Calculated properties

crystal; symmetry; functional; formation energy [eV/atom]
K3Sc2H9; P63/m; r2SCAN; -0.31
BaP2N4; P6322; r2SCAN+rVV10; -1.05
Li18Cd11Sn9SbHS39; P1; r2SCAN; -0.95
ThCo2CAs; Cmcm; r2SCAN; -0.44